DFT (r2SCAN) gives Ca5PdPt2 (I4/mcm) a computed E_g of 0.0 eV. r2SCAN+rVV10 gives monoclinic Al2PuCl8 (C2/c, #15) a depth of the other spin channel's band edge below the valence band maximum of 4.50 eV and an opposite-spin conduction band edge above the CBM of 0.63 eV.